Computed values

Task: estimate the RPBE//r2SCAN+rVV10 result for the etch step (*N)SiF3 + HF(g) + H2O(g) → *NH + H2O(g) + SiF4(g) (HF breaking the last Si-N back bond, with H2O as the proton's relay; once the site has reacted with 2 HF) on β-Si$_3$N$_4$(0001) surface with 6.0 OH groups and 6.0 NH groups per nm² (1.50 nm² slab model) (remark: not checked against measurements; the adsorbed state has already changed a bond; the reference surface relaxed to a lower form; the surface is metastable, as it has a lower form).
Answer: combined adsorption energy E$_{ads}$ of both molecules in the pre-reaction complex (negative if favourable) -0.57 eV

Q: What does ωB97M-V//r2SCAN+rVV10 give for the etch step (*O)3Si(OH) + HF(g) + HF(g) → (*O)3SiF + HF(g) + H2O(g) (HF replacing OH, with a second HF as the proton's relay) on amorphous SiO$_2$ (4.1 OH/nm²) (initial Si site coordination: 4 O at 1.59/1.61/1.64/1.65 Å, A$_{cell}$ = 1.45 nm²) (remark: not checked against measurements; one patch of a glass that a learned potential made; one site of one small amorphous model; the surface is metastable, as it has a lower form)?
A: The combined adsorption energy of the two reactant molecules before reaction (negative = exothermic) is -1.27 eV, the reaction energy from the separated reactants to the separated products is -0.17 eV, the overall reaction energy at the most favorable site found, separated reactants to separated products is -0.29 eV, the energy of the adsorbed product state with respect to the separated reactants is -0.92 eV and the energy change on desorption of both gaseous products is 0.75 eV.